DFT results

According to r2SCAN+U, LiCaMg4Cr4Si5O20(AsO4) [C2] has a maximum on-site magnetic moment of 2.43 μB, a saturation magnetization of 0.00 T and an energetic preference for ferromagnetism over the lowest-lying alternative ordering of -1 meV per magnetic atom.